## Mg2SrBa5Si4O16 in P2, no. 3
DD-RSH-CAM with spin-orbit coupling results
computed bandgap: 8.40 eV

## GeIr2O6 in Pmma, no. 51
DFT (r2SCAN) results
computed bandgap: 0.00 eV

## GdMnSc30Te16S32 in Pmm2
hybrid DFT (HSE06) results
computed bandgap: 0.28 eV

## Mg2HfTe4 in P4122
r²SCAN+rVV10 results
computed bandgap: 0.75 eV

## Lu6Pd16In7 in Fm-3m
DFT (r2SCAN) results
computed bandgap: 0.00 eV

## alpha-VBiPbO5
DFT (r2SCAN) results
computed bandgap: 3.12 eV

## Al2PI3 in I-42d
hybrid DFT (HSE06) results
computed bandgap: 2.85 eV

## Zr2SeS3 in R-3m, no. 166
hybrid DFT (HSE06) results
computed bandgap: 0.88 eV